Simulation summary

formula, system, method, remark, result
amorphous oxide of In and Zn in the atomic ratio 2:1, "In atom (bonded to 5 O at 2.08 to 2.21 Å), sample 1, generated by quenching, no defect introduced", LAK on r²SCAN geometries, "such values missed their lab check, which had only other elements; a learned potential made the glass", C_Q(¹¹⁵In) 272 MHz
polar orthorhombic (Pca21) ZrO2 with Ti on 6.25% of the cation sites, "(001) film at -1% biaxial strain, one quasi-random Zr30Ti2O64 cell, uniform polarization reversal with oxygen crossing the cation planes, through Pbcm", r²SCAN, not checked against measurements, "activation barrier for ferroelectric switching 125.4 meV per formula unit; energy of the switched state relative to the initial state, with the dopant sites unchanged 0.1 meV per formula unit; spontaneous polarization Ps (half the switched charge along c) 68.0 μC cm⁻²"
gas-phase ion-pair formation e⁻ + Sn(nBu)Cl2 → Sn(nBu)Cl⁺ + Cl⁻ + e⁻, -, ωB97M-V//ωB97X-D3(BJ), not checked against measurements, thermochemical threshold at 0 K 6.92 eV
gaseous ScOCl, name: chlorooxoscandium, ωB97X-D3(BJ), -, Sc Hirshfeld charge 0.89 e; O Hirshfeld charge -0.55 e; Cl Hirshfeld charge -0.34 e
bare (0001)-oriented ruthenium surface, "Si atom (bonded to N and 3 C) of intact adsorbed trimethyl(pyrrolidino)silane, coverage 0.99 × 10¹⁴ cm⁻²", r²SCAN on r²SCAN+rVV10 geometries, -, Bader charge on Si in the ground state 2.84 e
"dangling bond on a silicon atom with two nitrogen and one oxygen nearest neighbors, in the vicinity of the Si4O5N2/Si(001) interface", "1.9 Å into the amorphous Si4O5N2 from interface 1, total charge 0, reaction: Si-H + H′2 → Si-H′ + HH′", r²SCAN+rVV10 + transition-state theory with a kT/h prefactor, one path at one site in one model; not checked against measurements, "log10 of the ZPE-corrected forward rate constant in s⁻¹ at 125 °C -22.4; log10 of the ZPE-corrected forward rate constant in s⁻¹ at 400 °C -7.8; log10 of the backward rate constant in s⁻¹, including ZPE correction, at 125 °C -22.8; log10 of the backward rate constant in s⁻¹, including ZPE correction, at 400 °C -8.0"
Zn substituting for Ni at the Σ3 (112)[1-10] symmetric tilt grain boundary in CsCl-type NiAl, areal solute density 2.49 atoms/nm², PBEsol + Landauer transport, the same calculation in r2SCAN missed its lab check on pure metals' clean boundaries; may not be converged, solute-induced increase in specific grain boundary resistance 0.030 fΩ m²; resistance-area product 0.311 fΩ m²; mean electron reflection probability 24.6 %; area-normalized Landauer conductance 0.7912 ×10¹⁵ S/m²
single titanium atom adsorbed on the silicon-terminated (100) face of TiSi in the FeB structure, "lowest-energy termination, no surface reconstruction", PBEsol, not checked against measurements; uses lower magnetic states in which it wasn't relaxed; this ideal face wouldn't be stable in equilibrium, "effective formation energy (stoichiometric bulk reference, 300 °C) -0.11 eV"